Computed values

- Ba3ZnNb2O9 in P-3m1, face: (0 0 1): r2SCAN, with faces that a learned potential relaxed and DFT didn't 5 nm particle formation energy from slabs optimized with a machine learning potential rather than DFT -2.889 eV per atom